DFT results

TiRh5 (#65), +2% [001] uniaxial strain, lateral dimensions fixed / r2SCAN / near-Fermi-level density of states (DOS, window half-width ≈ 0.2 eV): 1.049 states/eV per atom / strain energy: 6.446 meV per atom / uniaxial stress (tension positive): 7.226 GPa
MgZn4O5 (I-4) / LDA / hole conductivity effective mass (directional harmonic mean): 0.612 m_e / arithmetic mean of the Voigt and Reuss shear moduli: 34.57 GPa / Hill Young's modulus EH: 96.69 GPa / elastic constant C11: 194.7 GPa / elastic constant C12: 132.6 GPa
LaPtPdIn (#160) / PBEsol / lowest zone-centre optic mode frequency (negative when imaginary): 72.54 cm^-1
Fe2Co3Si (#164) / HSE06 / calculated electronic band gap: 0.00 eV
In2AlAs3 (#164) / WC / ΔEf: -0.12 eV per atom
LuAl (#221), under uniaxial strain of -0.8% in the [001] direction / PBEsol / average volume per atom: 20.8 Å³/atom
Ag2Ga2TeSe3 (#5) / PET-OMAD-S+D3(BJ) (machine-learned potential) / ΔEf: -0.28 eV per atom
triiron nitride (Fe3N) (#182) / MACE-MPA-0 (machine-learned potential) (remark: without LO-TO splitting) / top zone-centre optical mode: 488 cm^-1
Ga2CS (#122), -2.4% (100) biaxial strain / PBEsol+D3(BJ) / calculated direct band gap: 1.408 eV
Zn3Sn3Sb5P (#8) / r2SCAN / near-Fermi-level density of states (DOS, window half-width ≈ 0.4 eV): 0.076 states/eV per atom / ZnSnP2–ZnSnSb2 mixing energy (R3m endmembers as reference): 1.731 meV per atom
Hf2SnS4Se2 (#8) / r²SCAN+D3(BJ) / average volume per atom: 23.9 Å³/atom
WRhPt (Imm2) / PBEsol (remark: without LO-TO splitting) / top zone-centre optical mode: 216 cm^-1
TaSc2Ru3 (P4/mmm) / PBEsol / average volume per atom: 15.8 Å³/atom
Pt4I3Br5 (#1) / PBEsol / arithmetic mean of the Voigt and Reuss shear moduli: 6.79 GPa / Hill Young's modulus EH: 16.79 GPa / highest phonon frequency at q = 0 for the cell used in the calculation: 238.4 cm^-1 / PtI2–PtBr2 mixing energy (P21/c endmembers as reference): 7.073 meV per atom / Poisson's ratio νH in the Hill approximation: 0.236 / polycrystalline longitudinal elastic wave velocity vl: 1.636 km/s
bismuth orthoniobate (BiNbO4) (#88) / PET-MAD-S 1.6 (machine-learned potential) / lowest zone-centre optic mode frequency (negative when imaginary): 65.80 cm^-1
HfZrTiTe6 (#146) / r²SCAN+D3(BJ) / average volume per atom: 29.6 Å³/atom